First-principles data

We ran rev-vdW-DF2 on Ir(PF3) adsorbed on Si-terminated IrSi(011) (axes b < a < c) precovered with 16.5 Si per nm² (1.57 nm² cell) (remark: the surface itself rearranges; the layer rearranges into a higher form than its reference, and a lower one may exist) and found that its shortest bond from adsorbate Ir to surface Si is 2.33 Å, its Ir-P bond length within the adsorbate is 2.23 Å and its F-P bond length within the adsorbate is 1.58 Å.